At the r2SCAN level, a neutral missing Mo atom (Va_Mo) in MoVC (space group P3m1, #156) (periodic cell with 27 atoms) shows a density of states within about 0.4 eV of the Fermi level of 0.517 states/eV per atom.
According to PBEsol, a substitutional Sr atom (Sr_Bi) in bismuth-I (sublattice concentration 1/32) has a density of states within about 0.4 eV of the Fermi level of 0.367 states/eV per atom.
At the PBEsol level, Ir2Zr (space group I4_1/amd, #141) shows a density of states within about 0.4 eV of the Fermi level of 0.609 states/eV per atom.
According to r2SCAN, a neutral missing Pt atom (v_Pt) in Ga6PdPtBa2 (space group R-3m, #166) (periodic cell with 40 atoms) has a density of states within about 0.4 eV of the Fermi level of 0.330 states/eV per atom.